DFT results

We ran r2SCAN+rVV10 with HSE06 band edges on β-TeO3(01-12)/monoclinic ScTaO4(010) and found that its valence band offset ΔEv (positive if lower in ScTaO4) is -1.15 eV and its conduction band offset ΔEc (positive if lower in ScTaO4) is -3.79 eV. When rhombohedral BaTiO3(11-20)/cubic BaSnO3(100), coincidence cell 3 is calculated with r2SCAN+rVV10 with HSE06 band edges, the valence band offset ΔEv (positive if lower in BaSnO3) is -0.207 eV and the conduction band offset ΔEc (positive if lower in BaSnO3) is 0.876 eV. We ran r2SCAN+rVV10 with HSE06 band edges on monoclinic Cu2SiSe3(010)/monoclinic SrNb2O6(010) and found that its valence band offset ΔEv (positive if lower in SrNb2O6) is 3.09 eV and its conduction band offset ΔEc (positive if lower in SrNb2O6) is -0.00870 eV. When body-centered cubic Ag3PO4(100)/hexagonal SrCuAs(10-10) is calculated with r2SCAN+rVV10 with HSE06 band edges, the valence band offset ΔEv (positive if lower in SrCuAs) is -1.12 eV and the conduction band offset ΔEc (positive if lower in SrCuAs) is 0.127 eV. When 3R-CuCrO2(1-102)/monoclinic Ga2O3(100), coincidence cell 2 is calculated with r2SCAN+rVV10 with HSE06 band edges, the valence band offset ΔEv (positive if lower in Ga2O3) is 2.73 eV and the conduction band offset ΔEc (positive if lower in Ga2O3) is 1.82 eV. We ran r2SCAN+rVV10 with HSE06 band edges on hexagonal Si3N4(10-10)/orthorhombic Sb2S3(100) and found that its valence band offset ΔEv (positive if lower in Sb2S3) is -0.344 eV and its conduction band offset ΔEc (positive if lower in Sb2S3) is 3.66 eV. When cubic SiC2N4(100)/monoclinic HfO2(11-1) is calculated with r2SCAN+rVV10 with HSE06 band edges, the valence band offset ΔEv (positive if lower in HfO2) is 0.551 eV and the conduction band offset ΔEc (positive if lower in HfO2) is 0.449 eV. When P63mc PbI2(0001) on R-3c Al2O3(01-12), fit 2 is calculated with r2SCAN+rVV10 with HSE06 band edges, the valence band offset ΔEv (positive if lower in Al2O3) is 1.65 eV and the conduction band offset ΔEc (positive if lower in Al2O3) is -4.34 eV. When Pbam Pb3O4(110) on Fm-3m Cs2PtCl6(111) is calculated with r2SCAN+rVV10 with HSE06 band edges, the valence band offset ΔEv (positive if lower in Cs2PtCl6) is 1.78 eV and the conduction band offset ΔEc (positive if lower in Cs2PtCl6) is 0.366 eV. When orthorhombic CaZrO3(001)/tetragonal MnF2(100) is calculated with r2SCAN+rVV10 with HSE06 band edges, the valence band offset ΔEv (positive if lower in MnF2) is -0.599 eV and the conduction band offset ΔEc (positive if lower in MnF2) is 0.217 eV. When rhombohedral RbYS2(0001)/cubic Ge(100) is calculated with r2SCAN+rVV10 with HSE06 band edges, the valence band offset ΔEv (positive if lower in Ge) is -0.552 eV and the conduction band offset ΔEc (positive if lower in Ge) is 2.00 eV. We ran r2SCAN+rVV10 with HSE06 band edges on 4H-CdBr2(0001) [4H polytype]/cubic AlP(110), coincidence cell 3 and found that its valence band offset ΔEv (positive if lower in AlP) is -1.63 eV and its conduction band offset ΔEc (positive if lower in AlP) is -0.00366 eV. We ran r2SCAN+rVV10 with HSE06 band edges on F-43m AlAs(100) on Pm-3m BaSnO3(100), fit 3 and found that its valence band offset ΔEv (positive if lower in BaSnO3) is 2.60 eV and its conduction band offset ΔEc (positive if lower in BaSnO3) is 1.99 eV. We ran r2SCAN+rVV10 with HSE06 band edges on cubic K2PdCl6(110)/cubic GaAs(110) and found that its valence band offset ΔEv (positive if lower in GaAs) is -1.81 eV and its conduction band offset ΔEc (positive if lower in GaAs) is -0.981 eV. We ran r2SCAN+rVV10 with HSE06 band edges on orthorhombic LaRhO3(001)/cubic BaSnO3(110) and found that its valence band offset ΔEv (positive if lower in BaSnO3) is 1.85 eV and its conduction band offset ΔEc (positive if lower in BaSnO3) is 1.41 eV. We ran r2SCAN+rVV10 with HSE06 band edges on I-42m Zr3GeO8(101) on Pnna BiTaO4(010) and found that its valence band offset ΔEv (positive if lower in BiTaO4) is -0.556 eV and its conduction band offset ΔEc (positive if lower in BiTaO4) is 0.946 eV. When cubic GaP(110)/cubic SiGe(110) is calculated with r2SCAN+rVV10 with HSE06 band edges, the valence band offset ΔEv (positive if lower in SiGe) is -0.822 eV and the conduction band offset ΔEc (positive if lower in SiGe) is 0.382 eV. We ran r2SCAN+rVV10 with HSE06 band edges on cubic MgS(100)/orthorhombic Y3GaO6(110) and found that its valence band offset ΔEv (positive if lower in Y3GaO6) is 1.84 eV and its conduction band offset ΔEc (positive if lower in Y3GaO6) is 0.244 eV. We ran r2SCAN+rVV10 with HSE06 band edges on hexagonal InN(11-20)/cubic SrF2(110), coincidence cell 3 and found that its valence band offset ΔEv (positive if lower in SrF2) is 4.19 eV and its conduction band offset ΔEc (positive if lower in SrF2) is -4.20 eV. We ran r2SCAN+rVV10 with HSE06 band edges on Pmc21 AlGaN2(100) [wurtzite (11-20)] on Fm-3m LiBr(110) and found that its valence band offset ΔEv (positive if lower in LiBr) is 1.06 eV and its conduction band offset ΔEc (positive if lower in LiBr) is -0.688 eV. We ran r2SCAN+rVV10 with HSE06 band edges on tetragonal CuAlSe2(110)/trigonal Si3N4(10-10) and found that its valence band offset ΔEv (positive if lower in Si3N4) is 0.674 eV and its conduction band offset ΔEc (positive if lower in Si3N4) is -3.16 eV. When R-3m CuCrO2(1-102) on I4/mmm BaO2(001) is calculated with r2SCAN+rVV10 with HSE06 band edges, the valence band offset ΔEv (positive if lower in BaO2) is 0.863 eV and the conduction band offset ΔEc (positive if lower in BaO2) is 0.267 eV. We ran r2SCAN+rVV10 with HSE06 band edges on cubic GeTe(100)/tetragonal AgIn5Se8(001) and found that its valence band offset ΔEv (positive if lower in AgIn5Se8) is 1.38 eV and its conduction band offset ΔEc (positive if lower in AgIn5Se8) is 0.481 eV. We ran r2SCAN+rVV10 with HSE06 band edges on P63/mmc MoSe2(0001) on P42/mnm SnO2(101) and found that its valence band offset ΔEv (positive if lower in SnO2) is 2.73 eV and its conduction band offset ΔEc (positive if lower in SnO2) is 1.28 eV. When body-centered cubic Ag3PO4(100)/cubic BaSnO3(100), coincidence cell 2 is calculated with r2SCAN+rVV10 with HSE06 band edges, the valence band offset ΔEv (positive if lower in BaSnO3) is 0.816 eV and the conduction band offset ΔEc (positive if lower in BaSnO3) is 0.000989 eV. We ran r2SCAN+rVV10 with HSE06 band edges on hexagonal BN(0001)/tetragonal CdAs2(100) and found that its valence band offset ΔEv (positive if lower in CdAs2) is -3.02 eV and its conduction band offset ΔEc (positive if lower in CdAs2) is 1.58 eV. When MoSi2-type OsAl2(001)/cubic InSb(110) is calculated with r2SCAN+rVV10 with HSE06 band edges, the valence band offset ΔEv (positive if lower in InSb) is -0.608 eV and the conduction band offset ΔEc (positive if lower in InSb) is 0.337 eV. We ran r2SCAN+rVV10 with HSE06 band edges on monoclinic B4C(010)/cubic PoO2(111) and found that its valence band offset ΔEv (positive if lower in PoO2) is 0.916 eV and its conduction band offset ΔEc (positive if lower in PoO2) is 2.53 eV. When tetragonal CuInS2(110)/monoclinic LaTaO4(001), coincidence cell 2 is calculated with r2SCAN+rVV10 with HSE06 band edges, the valence band offset ΔEv (positive if lower in LaTaO4) is 2.73 eV and the conduction band offset ΔEc (positive if lower in LaTaO4) is -1.08 eV. We ran r2SCAN+rVV10 with HSE06 band edges on cubic GaAs(111)B/orthorhombic Ag2BaSnS4(010) and found that its valence band offset ΔEv (positive if lower in Ag2BaSnS4) is 0.178 eV and its conduction band offset ΔEc (positive if lower in Ag2BaSnS4) is 0.163 eV. We ran r2SCAN+rVV10 with HSE06 band edges on rhombohedral BaSiF6(11-20)/rhombohedral Al2O3(0001) and found that its valence band offset ΔEv (positive if lower in Al2O3) is -1.78 eV and its conduction band offset ΔEc (positive if lower in Al2O3) is 0.342 eV. We ran r2SCAN+rVV10 with HSE06 band edges on Fddd Ag2SeO4(011) on F-43m GaSb(110) and found that its valence band offset ΔEv (positive if lower in GaSb) is -2.12 eV and its conduction band offset ΔEc (positive if lower in GaSb) is -0.698 eV.